First-principles data

* hexagonal Al3CuEr3Si2(21-31) slab in P-62m: r2SCAN surface energy γ 1.4 J/m^2
* Zn3Te2Se in Cc, interstitial Cl: r2SCAN+rVV10 excess volume of the cell with one added Cl atom over the pristine cell 28.9 Å^3, Cl-induced change in net cell magnetic moment (one atom added) 1 Bohr magnetons